Formula & Symmetry & System & observed & Functional & Result \\
\hline
Ti3Ir2ZnC & Fd-3m & - & - & GGA-PBEsol & density 10.77 g/cm^3; formation energy with respect to competing phases 82 meV/atom; total density of states (TDOS) at E$_{F}$ 0.52 per eV per atom \\
trifluorosulfonium tetrafluoroborate ((SF$_{3}$)(BF$_{4}$)) & P2$_{1}$3 & NSP calculation & - & r2SCAN+rVV10 & density 1.73 g/cm^3; cohesive energy (E$_{coh}$) 4.09 eV per atom \\
potassium cadmium trichloride (KCdCl$_{3}$) & R$\bar{3}$ & - & KCdCl3 (E24, Pnma): density 3.33 g/cm³ & r2SCAN+rVV10 & density 3.03 g/cm^3; cohesive energy (E$_{coh}$) 2.99 eV per atom \\
Co$_{2}$Si$_{2}$Y & C2/m & - & - & r²SCAN & density 6.00 g/cm^3; formation energy with respect to competing phases 142 meV/atom; cohesive energy (E$_{coh}$) 5.20 eV per atom; total density of states (TDOS) at E$_{F}$ 0.60 per eV per atom \\
HgLi$_{2}$Se$_{4}$Si & I$\bar{4}$ & - & - & r2SCAN+rVV10 & density 4.84 g/cm^3; formation energy with respect to competing phases -7 meV/atom; cohesive energy (E$_{coh}$) 3.27 eV per atom \\
BaGe2B6 & R3m & - & - & r²SCAN & density 4.35 g/cm^3; formation energy with respect to competing phases 262 meV/atom; cohesive energy (E$_{coh}$) 5.34 eV per atom \\
Co$_{15}$Mn$_{2}$Y$_{2}$ & R$\bar{3}$m & - & - & r²SCAN & density 7.97 g/cm^3; formation energy with respect to competing phases 2 meV/atom; cohesive energy (E$_{coh}$) 4.59 eV per atom; total density of states (TDOS) at E$_{F}$ 0.57 per eV per atom \\
Ga4Si2As2TeSe3 & P3m1 & - & - & vdW-DF3-opt2 & density 4.70 g/cm^3 \\
ordered Cs$_{2}$Hg$_{1.5}$Zn$_{1.5}$GeSe$_{6}$ & C2/c & - & - & r²SCAN & density 5.35 g/cm^3; formation energy with respect to competing phases 13 meV/atom; cohesive energy (E$_{coh}$) 2.75 eV per atom \\
PSi$_{2}$Ti$_{6}$ & P$\bar{6}$2m & - & - & r²SCAN & density 4.52 g/cm^3; formation energy with respect to competing phases -17 meV/atom; cohesive energy (E$_{coh}$) 5.43 eV per atom; total density of states (TDOS) at E$_{F}$ 0.34 per eV per atom \\
HLiNb$_{2}$O$_{3}$Ta & P4/mmm & - & - & r²SCAN & density 8.80 g/cm^3; formation energy with respect to competing phases 273 meV/atom; cohesive energy (E$_{coh}$) 5.81 eV per atom; total density of states (TDOS) at E$_{F}$ 0.47 per eV per atom \\
Sc4Si3 & I-43d & - & - & r²SCAN & density 3.20 g/cm^3; formation energy with respect to competing phases 63 meV/atom; cohesive energy (E$_{coh}$) 5.07 eV per atom; total density of states (TDOS) at E$_{F}$ 0.13 per eV per atom \\
Zr6C5N & C2/m & - & - & r²SCAN & density 6.66 g/cm^3; formation energy with respect to competing phases -2 meV/atom; cohesive energy (E$_{coh}$) 7.61 eV per atom; total density of states (TDOS) at E$_{F}$ 0.15 per eV per atom \\
B$_{2}$BeCN$_{4}$ & I$\bar{4}$2m & - & - & r²SCAN & density 3.43 g/cm^3; formation energy with respect to competing phases 98 meV/atom; cohesive energy (E$_{coh}$) 6.26 eV per atom \\
Ag$_{3}$LiP$_{4}$Si$_{2}$ & C2 & - & - & r²SCAN & density 4.66 g/cm^3; formation energy with respect to competing phases 3 meV/atom; cohesive energy (E$_{coh}$) 3.55 eV per atom \\
Y3Zn2Al2Si4As & R3m & - & - & r²SCAN & density 4.29 g/cm^3; formation energy with respect to competing phases 24 meV/atom; cohesive energy (E$_{coh}$) 4.32 eV per atom; total density of states (TDOS) at E$_{F}$ 0.16 per eV per atom \\